Computed values

| crystal | symmetry | system | method | remark | result |
|---|---|---|---|---|---|
| Mg6Sn2O | P-3m1 | - | MS-PBEl | doubtful: it includes the strain energy of another functional's geometry | E_form -0.63 eV atom⁻¹ |
| Sc2In3GaN6 | C2/m | - | hybrid DFT (HSE06) | - | calculated bandgap energy 1.49 eV |
| HgCd4S2TeSe2 | Cm | - | DFT (r2SCAN) | - | cell volume per atom 28.7 Å^3/atom |
| AlInSc2C | P4/mmm | Cd_In center, 1 out of 6 | DFT-PBEsol | - | density of states N(E) averaged over approximately EF ± 0.4 eV 0.327 states/eV per atom |